{"compound": "OH-terminated amorphous SiO2 (4.1 OH nm⁻²)", "system": "reaction O-H* + O-B(NMe2)2* → (O)2B(NMe2)* + HNMe2 (later ligand exchange; following O-H* + B(NMe2)3 → O-B(NMe2)2* + HNMe2; the grafted B is bonded to one O of the surface), in-plane supercell area of 1.45 nm²", "method": "RPBE//r2SCAN+rVV10", "remark": "r2SCAN+rVV10 missed its lab check on barriers; one patch of a glass that a learned potential made", "energy barrier [eV]": 0.73, "ΔE‡_rev (adsorbed products → TS) [eV]": 0.83}